First-principles data

| formula | system | functional | remark | result |
|---|---|---|---|---|
| reaction Cu(hfac)2(g) + 2 AlH3(N(CH3)3)(g) → Cu(s) + 2 AlH2(hfac)(g) + 2 N(CH3)3(g) + H2(g) | hfac: hexafluoroacetylacetonate | optB88-vdW//rev-vdW-DF2 | this method missed its lab check, putting depositions too far uphill | electronic energy change of the reaction, ΔE -2.86 eV; Gibbs free energy change at 200 °C for gaseous reactants and products each at 1 bar -4.37 eV; Gibbs free energy change at 300 °C for gaseous reactants and products each at 1 bar -4.66 eV; Gibbs free energy change at 400 °C for gaseous reactants and products each at 1 bar -4.94 eV |
| fluorinated monoclinic HfO2(-111), with 18.3 F per nm², after adding 3.1 HF per nm² | one impact of a neutral 25 eV Ar atom, incidence normal to the surface, impact site 0.1 Å from the uppermost Hf atom, passing 0.82 Å from F sitting 1.7 Å above the top and 0.10 Å from Hf sitting at the top, target at 0 K | r2SCAN+rVV10 on r2SCAN geometries | not checked against measurements; a longer run might end differently; one trajectory, not a mean | net energy change of the relaxed slab plus any departed species at rest, relative to the pristine slab and the free projectile 1.66 eV |